Calculated properties

H on As's site in zinc-blende GaAs (F-43m) (charge +2, H relaxed off the site) was studied in HSE06 (remark: rough, as an atom is too loosely held to be harmonic), where its longitudinal spring constant between hydrogen and its nearest gallium atom among the neighbors of its relaxed and initial positions equals 9.5 eV/Å² and its stretching constant k(H–Ga) for the 2nd–4th nearest Ga among atoms neighboring H or its starting site equals -0.4 eV/Å².